{"compound": "Ga2Al3AsSb4", "space_group": "Cm", "system": "+2% uniaxial strain along [010], other dimensions held", "method": "mBJ", "hole mass (harmonic mean over directions) [m_e]": 0.184}